First-principles data

trigonal YHf2N3 (space group P-3m1), (10-12) surface plane | PBEsol | work function: 2.0 eV
hexagonal Hf2TiN2 (space group P63mc) | r2SCAN | mean surface energy of the equilibrium shape: 2.021 J/m² | share of the equilibrium shape on its main form of face: 47 % | flatness of the equilibrium shape: 1 | elongation of the equilibrium shape: 1.27 | sphericity of the equilibrium shape: 0.94 | formation energy of a 5 nm particle: -1.318 eV per atom
tetragonal Ag3Hg2In3Se8 (space group P-4) | r²SCAN+rVV10 | theoretical band gap: 0.1 eV
YRhGa (space group Pnma), (210) surface | r2SCAN | work function: 3.6 eV
monoclinic Ti3Nb2C4 (space group C2/m) | r2SCAN | shear modulus: 149 GPa | Young's modulus: 365 GPa
germanium | HSEsol | theoretical band gap: 0.8 eV
orthorhombic LaAu4Ge2 (space group Cmmm), (041) surface plane | r2SCAN | surface energy: 0.7 J/m²
monoclinic Pt5B2 (space group C2/c), (100) surface plane | r²SCAN+rVV10 | work function: 5.5 eV
Cu3Ga (space group P63/mmc) | r2SCAN | formation energy: -0.1 eV per atom
cubic ordered Mg0.75Cd0.25Se (space group P-43m), neutral Se vacancy, Se-rich | r²SCAN+rVV10 | formation energy: 3.9 eV
tetragonal HoCr4Al8 (space group I4/mmm) | r2SCAN (remark: 4f moments left out) | largest atomic moment: 2.87 μB | magnetisation: 0.00 T | size of the spin polarisation at Fermi level: 0.00 % | lead of parallel spins over the best other order: -406 meV per magnetic atom
tetragonal CaCoN (space group P42/mmc) | r2SCAN | largest atomic moment: 1.40 μB | magnetisation: 0.00 T | lead of parallel spins over the best other order: -241 meV per magnetic atom
trigonal Zr3Tc2Tl (space group P-3m1), (11-22) surface plane | r2SCAN | work function: 3.5 eV
monoclinic phosphorus (space group C2/m), (241) surface plane | r²SCAN+rVV10 | surface energy: 0.1 J/m²
monoclinic V3Si2O8 (space group P21/c), neutral Si vacancy, Si-rich | r2SCAN | formation energy: 3.1 eV
orthorhombic AgInTeSe (space group I212121) | r2SCAN | formation energy: -0.4 eV per atom
monoclinic Rh4Ga13 (space group C2/m) | revTPSS | volume: 16 Å³ per atom
Ca4Os6O19 (space group I23), (110) surface | RPBE | adsorption energy of Cl by RPBE: -0.56 eV
tetragonal dysprosium nickel borocarbide (space group I4/mmm) | r2SCAN | density: 8.11 g/cm³ | energy above competing phases: -38 meV/atom | states at Fermi level: 0.53 per eV per atom
LiLa2S3 (space group Pnma) | r2SCAN | bulk modulus: 72 GPa
Ti6AlC4 (space group Cmcm) | r2SCAN | volume: 12 Å³ per atom
hexagonal Mn5Ge3 (space group P63/mcm), (10-12) surface plane | r2SCAN | adsorption energy of whole NH3 in r2SCAN: -0.89 eV
monoclinic AgMg2InSe4 (space group Cm) | the study of doping limits (r²SCAN, against HSE06's band edges) | n-type doping limit below the conduction-band bottom: -0.142 eV | p-type doping limit above the valence-band top: 0.33 eV
YPtSi (space group Pnma), neutral Y vacancy, Y-rich | r2SCAN | formation energy: 4.1 eV